DFT results

r²SCAN run on Mg3Nb6O11 [P-3m1] finished: density ρ = 5.67 g/cm3, decomposition energy (negative if stable) = -17 meV per atom, crystal binding energy relative to isolated atoms = 6.42 eV atom⁻¹
r2SCAN+rVV10 run on RhTaO4 [I41md] finished: density ρ = 8.63 g/cm3, decomposition energy (negative if stable) = 12 meV per atom, crystal binding energy relative to isolated atoms = 6.45 eV atom⁻¹
r²SCAN run on Ca2GaPN4 [Pmn21] finished: density ρ = 3.74 g/cm3, decomposition energy (negative if stable) = 206 meV per atom, crystal binding energy relative to isolated atoms = 4.65 eV atom⁻¹
r2SCAN+rVV10 run on NaGdBr4 [P2/c] finished: density ρ = 4.33 g/cm3, decomposition energy (negative if stable) = 27 meV per atom, crystal binding energy relative to isolated atoms = 3.88 eV atom⁻¹
r²SCAN run on Li3DyPd8Sn4 [P4/mmm] finished: density ρ = 9.47 g/cm3, decomposition energy (negative if stable) = 27 meV per atom, total density of states (TDOS) at E_F = 0.41 per eV per atom
r²SCAN run on Hg2Cd2ZnTe5 [C2] finished: density ρ = 6.52 g/cm3, decomposition energy (negative if stable) = 6 meV per atom, crystal binding energy relative to isolated atoms = 2.00 eV atom⁻¹
r²SCAN run on Ti3Co2Ga3 [P4/mmm] finished: density ρ = 6.96 g/cm3, decomposition energy (negative if stable) = 117 meV per atom, crystal binding energy relative to isolated atoms = 4.40 eV atom⁻¹, total density of states (TDOS) at E_F = 0.60 per eV per atom
r²SCAN run on Fe2RhPt4Cu [P4mm] finished: density ρ = 15.69 g/cm3, decomposition energy (negative if stable) = 67 meV per atom, crystal binding energy relative to isolated atoms = 5.41 eV atom⁻¹, total density of states (TDOS) at E_F = 0.57 per eV per atom
r2SCAN+D4 run on rhombohedral Bi2Te3 finished: density ρ = 7.51 g/cm3, decomposition energy (negative if stable) = -64 meV per atom [lab value: density = 7.73 g/cm³ (tetradymite)]
r²SCAN run on Ba3BiRu2O9 [C2/c] finished: density ρ = 7.08 g/cm3, decomposition energy (negative if stable) = 6 meV per atom, crystal binding energy relative to isolated atoms = 5.14 eV atom⁻¹
r²SCAN run on Ta3WMoAs4 [Cm] finished: density ρ = 11.61 g/cm3, decomposition energy (negative if stable) = 43 meV per atom, crystal binding energy relative to isolated atoms = 5.89 eV atom⁻¹, total density of states (TDOS) at E_F = 0.46 per eV per atom
r²SCAN run on BaCdAsF [P4/nmm] finished: density ρ = 6.08 g/cm3, decomposition energy (negative if stable) = -21 meV per atom, crystal binding energy relative to isolated atoms = 3.80 eV atom⁻¹